Compound & Space group & System & Functional & Remark & Result \\
\hline
CH3CHI adsorbed on Ir(111) precovered with 7.8 CO per nm² & - & 1.03 nm² cell & rev-vdW-DF2 & the layer rearranges into a higher form than its reference, and a lower one may exist; an adsorbed state may be short-lived & shortest bond from adsorbate C to surface Ir 2.05 Å; shortest bond from adsorbate I to surface Ir 2.72 Å; C-H bond length within the adsorbate 1.10 Å; C-C bond length within the adsorbate 1.50 Å; C-I bond length within the adsorbate 2.29 Å \\
ZrSiO₄ (zirconium silicate) & I4₁/amd, No. 141 & V_O–Hᵢ center, charge -3, C1 symmetry, local vibrational mode: the 3rd highest of 3, in a phonon gap & RPBE at r2SCAN's lattice & its lab check passed, but had no case like this; may lie within the host's longitudinal optical band & harmonic wavenumber 700 cm-1 \\
the reaction CH3CH2I* → C2H5* + I* on Ru(0001) precovered with 9.8 O per nm² & - & 1.02 nm² cell & harmonic transition-state theory on optB88-vdW//rev-vdW-DF2 & the same calculation in rev-vdW-DF2 missed its lab check on clean surfaces' barriers; a structure isn't fully relaxed; any barrier to entering the layer is left out & log10 of the reaction probability per collision from the gas (300 °C, if the layer doesn't block it) 0.0 \\
N in bcc Ta at the Σ = 3 symmetric tilt boundary, GB plane (112), rotation axis [11̄0] & - & area per solute atom of 0.80 nm² & DFT-PBEsol & only its sign in r2SCAN was checked against measurements & Rice-Wang change in the work of separation per solute atom (negative if embrittling) (solute at its most stable site on either fracture surface) 0.14 eV \\
NH adsorbates on θ-CuAl₂(101) with Al/Cu termination & - & simulation cell of 1.41 nm² in the surface plane & RPBE//rev-vdW-DF2 & not checked against measurements; the surface itself rearranges & mean formation energy per adsorbate (10.7 per nm², against NH3(g) and H2(g)) -0.24 eV; mean formation energy per adsorbate (12.8 per nm², against NH3(g) and H2(g)) -0.20 eV \\
reaction SiCH3* → CH3* + Si* on Sc/Si-terminated ScSi(010) (axes c < a < b) & - & - & optB88-vdW//rev-vdW-DF2 & not checked against measurements & reaction energy (each species adsorbed separately) -0.38 eV \\
α-quartz silica & - & Zr_Si–Fᵢ center, charge 0, spin 1/2, about C1 symmetry, nucleus: Si with 4 O at 1.60 to 1.62 Å, 4.58 Å from the atom with the most spin & DFT-HSE06 & the isotropic part lacks core polarization & isotropic ²⁹Si hyperfine coupling a 0.81 MHz; axial ²⁹Si hyperfine coupling b (A∥ = a + 2b) -0.26 MHz \\
HfSiO₄ (hafnium silicate) & I4₁/amd, No. 141 & Cu_Hf center, charge -1, spin 1, about C2v symmetry, nucleus: Si with 4 O at 1.61 to 1.63 Å, 2.67 Å from the atom with the most spin & DD-PBE0 on HSE06 geometries & the isotropic part lacks core polarization & isotropic ²⁹Si hyperfine coupling a 10.7 MHz; axial ²⁹Si hyperfine coupling b (A∥ = a + 2b) 0.66 MHz \\
a single Pt adatom at a close-packed step of Rh(100) & - & - & RPBE & the same calculation in r2SCAN+rVV10 missed its lab check on barriers & hopping barrier on the upper terrace 0.920 eV; hopping barrier along the step's foot 0.591 eV; barrier for descending the step by a hop, from its upper edge 1.042 eV; Ehrlich-Schwoebel barrier by a hop (descent saddle less terrace saddle) 0.140 eV; barrier for descending the step by exchange, from its upper edge 1.137 eV; Ehrlich-Schwoebel barrier by exchange (descent saddle less terrace saddle) 0.235 eV \\
thermally activated ALD of CoAl on (110)-oriented, Al/Co-terminated CoAl with consecutive Co[MeC(NMe)2]2, AlI₃ and H₂ doses in each cycle & - & doses: 10 Pa for 2 s then 100 Pa for 10 s then 100 Pa for 10 s, with 5 s purges, Me-amd: N,N'-dimethylacetamidinate & a mean-field microkinetic model on rev-vdW-DF2 (worse than guessing on published processes) & this model missed its lab check; the model has no sink for the precursor's carbon, so any that stays limits growth; no growth of CoAl, with solid AlN favoured; that may be false, as this functional puts deposition too far uphill & net Co growth per cycle (100 °C) 0.032 atoms/nm² \\
coherent epitaxial Si₀.₅Ge₀.₅ film on Si(001) & - & Si atom (bonded to 2 Si at 2.36 Å and 1 Ge at 2.48 Å; 2.1 Å from the defect's centre; 6.0 Å into the Si0.5Ge0.5 from the interface) at a Ge vacancy (charge -2; 4.9 Å into the Si0.5Ge0.5 from the interface) in a stack & DFT-HSE06 & one small model of the interface & intrinsic-atomic-orbital (IAO) charge of Si (ground state) -0.06 e \\
O_i defect in amorphous In-Zn oxide, cation ratio In:Zn = 1:5 & - & E_F at the CBM, referenced to ½O₂ & HISS & a learned potential made the glass; not checked against measurements, and a related check on crystals missed & standard deviation over sites of the formation energy (charge -2) 0.44 eV \\
aqueous oxidation of the Si-Sb bond of SiH2(OH)-SbH2 (a cluster model of antimony-doped silicon) by H2O2 with NH3 & - & 3 additional explicit waters, 1 M preassociated etchant, alternative (not the lowest) path, multistep oxidation & r2SCAN-D4/SMD//B3LYP-D4 & this method missed its lab check & Gibbs energy barrier at 25 °C (largest rise from the reactants or any minimum reached first) 42.1 kJ/mol \\
4H-silicon carbide & - & Mg_Si–P_Si center, energetically preferred configuration in each charge state & DFT-r2SCAN & not checked against measurements & lowest principal value of the elastic dipole (positive if it expands the crystal) (charge +1, Fermi level at the valence band top) 1.8 eV; middle principal value of the elastic dipole (positive if it expands the crystal) (charge +1, Fermi level at the valence band top) 6.2 eV; highest principal value of the elastic dipole (positive if it expands the crystal) (charge +1, Fermi level at the valence band top) 12.4 eV \\
HBr adsorbed on hydroxylated α-Al₂O₃(11̄02), with 4.1 terminal OH and 4.1 bridging OH per nm² & - & not dissociated, surface concentration 0.82E14 cm-2 & rev-vdW-DF2//r2SCAN+rVV10 & not checked against measurements; at best metastable, as a reacted form is lower in r2SCAN+rVV10 & adsorption energy (negative if bound) -0.31 eV \\
reaction of adsorbed cyclo[C(CH₂O)CHCHCHCH] with adsorbed O to adsorbed cyclo[C(CHO)CHCHCHCH] and OH on Pt(111) & - & - & optB88-vdW//rev-vdW-DF2 & not checked against measurements & reaction energy (each species adsorbed separately) -0.42 eV \\
bare Mo(110) & - & C atom (bonded to N and 3 C; one of 2 alike) of intact adsorbed SiH2(NHtBu)2, coverage 0.65 per nm² & PBEsol ΔSCF on r2SCAN+rVV10 geometries & its lab check passed, but had no case like this; at best metastable, as a reacted form is lower & core-level C 1s binding energy (from the Fermi level, calibrated to one measured line) 286.51 eV \\
diamond cubic silicon & Fd3̄m, No. 227 & Zn_Si–Crᵢ center, charge -1, spin 5/2, about C3v symmetry, nucleus: Si with 4 Si at 2.32 to 2.41 Å and 1 Cr at 2.51 Å, 2.51 Å from the atom with the most spin, mean of 3 alike & PBEsol on HSE06 geometries & the isotropic part lacks core polarization & isotropic ²⁹Si hyperfine coupling a 5.71 MHz; axial ²⁹Si hyperfine coupling b (A∥ = a + 2b) 1.09 MHz \\
gaseous AsF & - & name: arsenic monofluoride & G0W0@ωB97X-D3(BJ)//ωB97X-D3(BJ) & not checked against measurements & binding energy of occupied level 7 (counted from the highest, with levels of like energy grouped) 20.4 eV; binding energy of occupied level 8 (counted from the highest, with levels of like energy grouped) 36.4 eV \\
ordered Hf₀.₅Zr₀.₅O₂ & Pc, No. 7 & La_Zr–V_O center, atomically ordered alloy, global-minimum geometry for each charge state q & DD-r2SCAN & the supercell may bias an open shell's anisotropy; not checked against measurements & slope of the formation energy with tensile biaxial strain in the (001) plane (charge 0) -144 meV/%; slope of the formation energy with tensile strain under uniaxial stress along [100] (charge 0) -45 meV/% \\
monoclinic hafnium oxide & - & F_O–Si_Hf center, charge 0, spin 1/2, on the O site with 3 Hf at a mean 2.08 Å, about C1 symmetry, nucleus: Si with 3 O at 1.68 to 1.72 Å, part of the defect and with the most spin & r2SCAN on HSE06 geometries & - & net spin on the atom (in its Voronoi cell) 0.597 electrons \\
gas-phase ligand exchange Rh(acac)(cod) + AlI3 → Rh(cod)I + Al(acac)I2 & - & acac: acetylacetonate, cod: 1,5-cyclooctadiene & ωB97X-D3(BJ) & - & Rh-I distance (new bond in the first product) 2.56 Å; Rh-I Mayer bond order (new bond in the first product) 0.90; Hirshfeld charge on the Rh in the first product 0.31 e; Al-O distance (new bond in the second product) 1.80 Å; Al-O Mayer bond order (new bond in the second product) 1.59; Hirshfeld charge on the Al in the second product 0.38 e \\
a-InGaZnO (In:Ga:Zn = 2:1:3) & - & Zn atom (neighbours O at 1.94, 1.97, 2.10, 2.20 and 2.30 Å; nearest metal Zn at 2.48 Å), pristine structure from quench run 4 & DFT-r2SCAN & not checked against measurements; a learned potential made the glass & initial-state Zn 1s binding-energy shift (relative to its element's mean in the defect-free film) -0.35 eV \\
amorphous In-Ga-Zn oxide (In:Ga:Zn = 1:4:1) & - & O atom (bonded to 2 Ga and 1 Zn; 2.84 Å from the defect) at interstitial H (charge -1; as H on metal; nearest metals Ga at 1.7 Å, Zn at 1.9 Å, Ga at 2.5 Å, Ga at 2.6 Å and Ga at 3.2 Å) & DFT-r2SCAN & such values missed their lab check; a learned potential made the glass; usually not the lowest form at this charge & quadrupole coupling C_Q of ¹⁷O 5.43 MHz; field-gradient asymmetry η 0.89 \\
second transition state for Ga–N bond cleavage in the GaN cluster model Ga(OH)F(H₂O)-NHGa(OH)₂(H₂O) by HF and H₃O⁺ in aqueous solution & - & 3 further explicit waters, etchant at 1 mol/L, its parts already together, a path on which the metal first binds the new group; at this point: Ga-N breaks and H transfer & B3LYP-D4/C-PCM & - & Ga-N distance (bond to the leaving group) 2.837 Å; magnitude of the imaginary frequency 186 cm-1 \\
clean β-Si₃N₄(0001) slab & - & Cl atom (bonded to N of the surface) of reacted ClF3 (split into Cl (on N) and 3 × F (on Si)), 0.67 nm⁻² coverage & PBEsol ΔSCF on r2SCAN+rVV10 geometries & its lab check passed, but had no case like this; the surface is metastable, as it has a lower form; other products may be lower; less sure, as electrons probably drifted into a level that the hole pulls down & core-level Cl 2p3/2 binding energy (from the vacuum level of the adsorbate-free surface, calibrated to one measured line) 206.22 eV \\
BN (boron nitride) & F4̄3m, No. 216 & diffusion of B-site Be via B vacancies, path: the lowest for long-range travel, charge -4 & DFT-PBEsol & the pair may not be bound; not checked against measurements & lowest principal value of the saddle's elastic dipole less the ground state's orientation average (positive if it expands the crystal) -6.2 eV; middle principal value of the saddle's elastic dipole less the ground state's orientation average (positive if it expands the crystal) -1.9 eV; highest principal value of the saddle's elastic dipole less the ground state's orientation average (positive if it expands the crystal) 13.2 eV \\
amorphous Ga-Zn oxide (Ga:Zn = 5:1) & - & O atom (bonded to 3 Ga at 1.83 to 1.99 Å), defect-free, quenched sample 4 & r2SCAN with semicore states & such values missed their lab check; a learned potential made the glass & quadrupole coupling C_Q of ¹⁷O 5.54 MHz \\
rhombohedral barium titanate & - & vanadium dopant on a Ti site & DFT-HSE06 & - & distance from the V atom to its nearest neighbour, O (charge +1) 1.71 Å; displacement of the V atom from the lattice site (charge +1) 0.04 Å; distance from the V atom to its nearest neighbour, O (charge 0) 1.73 Å; displacement of the V atom from the lattice site (charge 0) 0.03 Å; distance from the V atom to its nearest neighbour, O (charge -1) 1.95 Å; displacement of the V atom from the lattice site (charge -1) 0.10 Å \\
monolayer HfS2 on a polar monolayer of CuGaP2Se6 & - & √3×√3 on 1×1 cells, rotated by 30°, the polar layer strained to fit, the polar layer's dipole towards HfS2, which lies on its side with the Cu & optB86b-vdW & not checked against measurements; the polarity is only the starting one, as the polar layer doesn't keep both & valence band offset (HfS2's edge minus the polar layer's) -0.983 eV; valence band edge of HfS2 relative to the vacuum below the polar layer -6.639 eV; conduction band offset (HfS2's edge minus the polar layer's) -0.726 eV; conduction band edge of HfS2 relative to the vacuum below the polar layer -5.450 eV \\
Sn-substituted GaAs (F-43m, As-site dopant fraction 6.25%, dopant concentration 1.4×10²¹ cm⁻³) & - & neutral dopants on a regular lattice, r2SCAN cell of the dopant-free crystal & DFT-r2SCAN & - & mean linear lattice strain if the cell were freed 0.556 %; linear lattice strain per dopant density 4.05 Å³ \\
V_PF complex close to the In₀.₅Ga₀.₅As(pseudomorphic)/InP(001) interface & - & InP side of interface 1, d = 2.3 Å & DFT-r2SCAN & one site in one model; one charge is only metastable; includes a wider rearrangement of the stack; the same calculation in HSE06 missed its lab check & transition level above valence band of In0.5Ga0.5As (+1/0) -0.26 eV \\